crystal; case; functional; remark; longitudinal surface stress along the 5.18 Å edge of the surface cell (negative if compressive) [N/m]; diagonal component of the surface stress tensor perpendicular to the 5.18 Å lattice vector (tension taken as positive) [N/m]; abs. shear surface stress (along the 5.18 Å cell axis) [N/m]
isolated slab with 7 metal-atom layers built from bulk P42/nmc Hf₀.₅Zr₀.₅O₂ in the (100) orientation; indexed with a = 3.6 Å, b = 3.6 Å, c = 5.2 Å, alternating Hf/Zr layers, no adsorbates; r2SCAN+rVV10; "not checked against measurements; it may have no barrier to the lower form; only metastable"; 0.22; 8.67; 0.26